Calculated properties

compound	symmetry	system	functional	remark	result
rhombohedral LaGaSc2O6	R3	(10-10) in-plane biaxial strain of -2.4%	PBE	-	harmonic mean of the directional hole effective masses 1.877 mₑ; energy difference ΔE with respect to the unstrained lattice 10.80 meV atom⁻¹; mean in-plane stress σ_∥ (positive = tensile) -6.008 GPa
tetragonal BaTiO3	P4mm	(110) biaxial strain, ε_∥ = +2.4%, ε_⊥ = 0	PBEsol	doubtful	harmonic mean of the directional hole effective masses 1.275 mₑ
monoclinic SnGeSi6O16	C2	(010) in-plane biaxial strain of +1%	PBE	-	harmonic mean of the directional hole effective masses 3.323 mₑ
Ga5AlP3As3	Cm	+2% uniaxial strain along [100]	LDA	-	harmonic mean of the directional hole effective masses 0.142 mₑ
β-Hg2MoO4	P21/c	uniaxial [001] strain of +1.6%	LDA	-	harmonic mean of the directional hole effective masses 0.780 mₑ
MgBa2TeO6	Fm-3m	-	PBE	doubtful	harmonic mean of the directional hole effective masses 1.245 mₑ
Y3Sc2InN6	Pm	+1.8% shear strain between [100] and [010]	PBEsol	-	harmonic mean of the directional hole effective masses 0.433 mₑ; energy difference ΔE with respect to the unstrained lattice 1.637 meV atom⁻¹; stress in shear 2.241 GPa
orthorhombic Ba3HfZrSnO9	Amm2	-	PBE	doubtful	harmonic mean of the directional hole effective masses 1.159 mₑ
SnGeO4	R-3m	-	r²SCAN	doubtful	harmonic mean of the directional hole effective masses 3.857 mₑ
orthorhombic YOCl	Cmme	at the lattice parameters of NdOCl	PBEsol	doubtful	harmonic mean of the directional hole effective masses 0.916 mₑ
pyrite-type PtP2	-	(001) in-plane biaxial strain of +3%	r²SCAN	doubtful	harmonic mean of the directional hole effective masses 0.230 mₑ
Al5InGa2Sb2As6	Pm	+2% uniaxial strain along [010]	PBEsol	-	harmonic mean of the directional hole effective masses 0.306 mₑ; energy difference ΔE with respect to the unstrained lattice 2.709 meV atom⁻¹; uniaxial stress σ (positive in tension) 1.768 GPa